Simulation summary

[derived from HSE06, and from the study of self-trapping (r2SCAN, with the carrier's self-interaction removed)] Na2W2O7 (sodium ditungstate) (Cmce): computed E_g − STH level depth = 3.09 eV
[derived from HSE06, and from the study of self-trapping (r2SCAN, with the carrier's self-interaction removed)] α-Hg2Te2O7: computed E_g − STH level depth = 2.17 eV
[derived from HSE06, and from the study of self-trapping (r2SCAN, with the carrier's self-interaction removed)] Rb2TeCl2F4 (P-1): computed E_g − STH level depth = 2.30 eV
[derived from HSE06, and from the study of self-trapping (r2SCAN+rVV10, with the carrier's self-interaction removed)] (NH4)2Cd(NH3)2(C2O4)Cl2 (P-1): computed E_g − STH level depth = 1.39 eV